When LiCaNiF₆ (C2/c, No. 15) is calculated with r2SCAN+U (remark: the magnetic order is undecided), the largest local moment is 0.91 Bohr magnetons, the volume magnetization μ_0M is 0.11 T and the energy change from FM to the most stable non-FM ordering is 0.0 meV per magnetic atom.
We ran r2SCAN+U on BaMnO(PO₄) (C2/m, No. 12) and found that its largest local moment is 3.27 Bohr magnetons, its volume magnetization μ_0M is 0.00 T and its energy change from FM to the most stable non-FM ordering is -34 meV per magnetic atom.
When LuMnPt (P-62m) is calculated with r2SCAN, the largest local moment is 4.03 Bohr magnetons, the volume magnetization μ_0M is 0.00 T, the Fermi-level spin polarization magnitude is 0.0 % and the energy change from FM to the most stable non-FM ordering is -81.8 meV per magnetic atom.
We ran r2SCAN+U on Mn₂FeCl₆ (P-31m, No. 162) (remark: the magnetic order is undecided) and found that its largest local moment is 4.50 Bohr magnetons, its volume magnetization μ_0M is 0.76 T and its energy change from FM to the most stable non-FM ordering is 0.0 meV per magnetic atom.
We ran r2SCAN on RbRuTeO6 (Imma) and found that its largest local moment is 1.36 Bohr magnetons, its volume magnetization μ_0M is 0.00 T and its energy change from FM to the most stable non-FM ordering is -83 meV per magnetic atom.
We ran r2SCAN+rVV10 on KMnHO (Cmce, No. 64) and found that its largest local moment is 3.25 Bohr magnetons, its volume magnetization μ_0M is 0.00 T and its energy change from FM to the most stable non-FM ordering is -402 meV per magnetic atom.
We ran r2SCAN+rVV10 on TlCrO2 (P21/m) and found that its largest local moment is 2.36 Bohr magnetons, its volume magnetization μ_0M is 0.00 T and its energy change from FM to the most stable non-FM ordering is -46.4 meV per magnetic atom.
We ran r2SCAN on EuMgAs₂ (P6₃/mmc, No. 194) and found that its largest local moment is 6.71 Bohr magnetons, its volume magnetization μ_0M is 0.00 T, its Fermi-level spin polarization magnitude is 0.0 % and its energy change from FM to the most stable non-FM ordering is -12 meV per magnetic atom.
We ran r2SCAN+rVV10 on Na3GdF6 (P21/m) (remark: the magnetic order is undecided) and found that its largest local moment is 6.85 Bohr magnetons, its volume magnetization μ_0M is 0.00 T and its energy change from FM to the most stable non-FM ordering is 0.0 meV per magnetic atom.
We ran PBEsol on LiAgNi₂F₆ (Immm, No. 71) and found that its largest local moment is 1.53 Bohr magnetons, its volume magnetization μ_0M is 0.00 T and its energy change from FM to the most stable non-FM ordering is -121 meV per magnetic atom.
We ran r2SCAN on UCo₄B (P6/mmm, No. 191) and found that its largest local moment is 2.23 Bohr magnetons, its volume magnetization μ_0M is 0.22 T and its Fermi-level spin polarization magnitude is 61 %.
When BeAlCrO₄ (C2/m, No. 12) is calculated with PBE, the largest local moment is 2.56 Bohr magnetons, the volume magnetization μ_0M is 0.00 T and the energy change from FM to the most stable non-FM ordering is -3 meV per magnetic atom.
We ran r2SCAN on Cu₃FePdO₈ (R-3m, No. 166) and found that its largest local moment is 3.61 Bohr magnetons, its volume magnetization μ_0M is 0.00 T, its Fermi-level spin polarization magnitude is 0.0 % and its energy change from FM to the most stable non-FM ordering is -18.3 meV per magnetic atom.
We ran r2SCAN on CsMn₂F₆ (Fd-3m, No. 227) and found that its largest local moment is 3.81 Bohr magnetons, its volume magnetization μ_0M is 0.71 T, its Fermi-level spin polarization magnitude is 100 % and its energy change from FM to the most stable non-FM ordering is 29 meV per magnetic atom.
When MnV₂O₇ (P-1, No. 2) is calculated with r2SCAN+U, the largest local moment is 2.52 Bohr magnetons, the volume magnetization μ_0M is 0.00 T and the energy change from FM to the most stable non-FM ordering is -3 meV per magnetic atom.
We ran PBE on K2NbVF6 (I4/m) and found that its largest local moment is 2.19 Bohr magnetons and its volume magnetization μ_0M is 0.00 T.
We ran PBE on Pt₂MnAl (I4/mmm, No. 139) and found that its largest local moment is 3.72 Bohr magnetons, its volume magnetization μ_0M is 0.00 T, its Fermi-level spin polarization magnitude is 0.0 % and its energy change from FM to the most stable non-FM ordering is -15 meV per magnetic atom.
When Cu₂NiO₃ (Cccm, No. 66) is calculated with r2SCAN, the largest local moment is 0.58 Bohr magnetons, the volume magnetization μ_0M is 0.00 T and the energy change from FM to the most stable non-FM ordering is -33 meV per magnetic atom.
We ran r2SCAN+U+rVV10 on LiMnTiBr₆ (C2, No. 5) (remark: the magnetic order is undecided) and found that its largest local moment is 4.55 Bohr magnetons, its volume magnetization μ_0M is 0.30 T and its energy change from FM to the most stable non-FM ordering is 0.0 meV per magnetic atom.
We ran r2SCAN on LiBa₅Nb₄O₁₅ (R-3m, No. 166) (remark: the magnetic order is undecided) and found that its largest local moment is 0.21 Bohr magnetons, its volume magnetization μ_0M is 0.03 T and its Fermi-level spin polarization magnitude is 66 %.
We ran PBE on MnFeGe₃ (P3m1, No. 156) and found that its largest local moment is 1.99 Bohr magnetons, its volume magnetization μ_0M is 0.00 T, its Fermi-level spin polarization magnitude is 0.0 % and its energy change from FM to the most stable non-FM ordering is -57 meV per magnetic atom.
We ran r2SCAN+U on Ra₂FeTaO₆ (P4/mmm, No. 123) and found that its largest local moment is 3.78 Bohr magnetons, its volume magnetization μ_0M is 0.00 T and its energy change from FM to the most stable non-FM ordering is -265 meV per magnetic atom.
We ran HSE06 on Ba₄FeO₅ (Pmmm, No. 47) and found that its largest local moment is 3.42 Bohr magnetons, its volume magnetization μ_0M is 0.00 T and its energy change from FM to the most stable non-FM ordering is -94 meV per magnetic atom.
We ran PBE on AgCuF₈ (C2/m, No. 12) and found that its largest local moment is 0.86 Bohr magnetons and its volume magnetization μ_0M is 0.00 T.